At the WC level, a neutral missing S atom in orthorhombic FeS2 (24-atom supercell, Fe-rich conditions) (remark: doubtful: it includes the strain energy of another functional's geometry) shows a formation energy of 2.64 eV.
At the GGA-PBEsol level, a neutral Sn antisite on the Cu site in NiAs-type SnCu (32-atom supercell, Cu-rich conditions) shows a formation energy of 1.34 eV.